First-principles data

According to HSE06, a rhenium atom occupying a tantalum lattice site in wolframite-type gallium tantalate (P2/c) (sublattice concentration 1/4) has a lattice constant a of 4.575 Å, a lattice constant b of 5.549 Å, a lattice constant c of 4.986 Å, a mean distance from the doped site to its 6 nearest neighbours of 1.964 Å and a change in volume per atom of -0.411 %.
According to HSE06, a (100)-oriented surface of Pd-Ag compound Pd₃Ag₄ (Immm) (7.0 Å thin film) has a calculated band gap of 0.00 eV.
According to LDA, an arsenic atom occupying a tin lattice site (site 2 of 6) in Sn₃GeSi₂ (Cm) (sublattice concentration 1/18) (remark: doubtful: it includes the strain energy of another functional's geometry) has a substitution energy of 0.40 eV.
At the HSE06 level, a neutral missing gallium atom in titanium gallium carbide Ti₃GaC (Pm3̄m) (40 atoms/cell) shows a density of states within about 0.4 eV of the Fermi level of 0.471 states/eV per atom.
According to N12, W substituting for Cr in Hf2TiCrN4 (I-4m2) (1 in 4) (remark: doubtful) has a net spin moment of the cell of 7.744 μB.
According to HISS+SOC, a (100)-oriented surface of barium zinc aluminum germanide BaZn₂AlGe (I4mm) (6.7 Å thin film) has a density of states within about 0.2 eV of the Fermi level of 0.310 states/eV per atom.
At the BEEF-vdW level, Ta₄GeSi (101) (P4/mcc) (3.9 Å thin film) (remark: doubtful: it includes the strain energy of another functional's geometry) shows a surface energy of 2.31 J/m².
According to optB88-vdW, the Sc-Rh-Ga compound ScRh₆Ga₅ (Cmmm) has a density of states within about 0.4 eV of the Fermi level of 0.382 states/eV per atom.
According to PBEsol, Zr substituting for Lu (site 2 of 2) in Lu2ZnO4 (C2/m) (1 in 8) has a calculated widest gap near the Fermi level of 1.828 eV and a calculated gap between filled and empty levels of 0.000 eV.
At the MGGAC level, a sulfur atom occupying an oxygen lattice site (5-fold site) in lanthanum ferrite (Pnma) (sublattice concentration 1/24) shows a density of states within about 0.4 eV of the Fermi level of 0.118 states/eV per atom, a spin polarisation near the Fermi level of -86.52 % and a largest spin moment on one atom of 4.069 μB.
At the mBJ level, NbTaScLuO₈ (P2) shows a hole mass (harmonic mean over directions) of 2.721 m_e.
At the HSE06 level, a bismuth atom occupying a germanium lattice site (site 7 of 7) in SnSi₆Ge₇ (Cm) (sublattice concentration 1/21) (remark: doubtful) shows a substitution energy of 1.81 eV.
At the PET-OMat-S (machine-learned potential) level, a neutral missing sulfur atom in Y₂SSe₂ (Cmcm) (pure-element reservoirs, 30-atom supercell) shows a defect formation energy of 4.20 eV.
At the PBEsol level, a neutral antimony-on-copper antisite in cesium copper antimonide Cs₅CuSb₂ (R3̄m) (pure-element reservoirs, 32-atom supercell) shows a defect formation energy of -0.36 eV.
At the r2SCAN level, the Zr-Ti-Al compound Zr₂Ti₃Al₃ (F222) shows a density of states within about 0.4 eV of the Fermi level of 0.970 states/eV per atom and an energy of mixing from Ti5Al3 and Zr5Al3 in the Fmmm structure of 6.042 meV/atom.
According to PET-OMat-S (machine-learned potential), BaAs (P-62m) has a volume of 37.0 Å³ per atom.
At the r2SCAN level, vanadium monoxide (112̄0) (R3̄m) (9.2 Å thin film) (remark: doubtful) shows a mean distance to the nearest neighbour of 2.077 Å, a distance between the film's outermost nuclei of 8.664 Å and a shortest distance between two atoms of 2.057 Å.
According to HSE06, a (100)-oriented surface of Ti-Mo-Cu compound Ti₆MoCu (I4/mmm) (10.7 Å thin film) (remark: doubtful: it includes the strain energy of another functional's geometry) has a surface energy of 1.88 J/m².
At the mTASK level, a neutral tellurium-on-selenium antisite in a sheet of Sb₂SeTe₂ (20 atoms/cell) (remark: doubtful) shows an electron affinity of 3.88 eV.
According to r2SCAN, a strontium atom occupying a barium lattice site in barium lanthanum silicide BaLaSi₂ (P2₁/m) (sublattice concentration 1/8) has a lattice constant a of 4.657 Å, a lattice constant b of 6.753 Å, a lattice constant c of 7.735 Å, a mean distance from the doped site to its 6 nearest neighbours of 3.454 Å and a change in volume per atom of -0.850 %.
According to r2SCAN, Au substituting for Pd in RhPd3As8 (R-3) (1 in 6) has a density of states within about 0.4 eV of the Fermi level of 0.258 states/eV per atom.
At the r²SCANh level, a chlorine atom occupying an oxygen lattice site in TlSbO₃ (R3̄) (sublattice concentration 1/18) shows a calculated widest gap near the Fermi level of 1.599 eV, a calculated gap between filled and empty levels of 1.477 eV, a net spin moment of the cell of 1 μB and a largest spin moment on one atom of 0.161 μB.
According to optPBE-vdW, a (100)-oriented surface of Nb-Mo-Cr compound Nb₆MoCr (I4/mmm) (4.5 Å thin film) has a work function of 4.53 eV.
According to r²SCAN+D3(BJ)-ATM, a sulfur atom occupying an antimony lattice site in Ag₂Na₄PSb (Amm2) (sublattice concentration 1/4) has a substitution energy of -0.47 eV.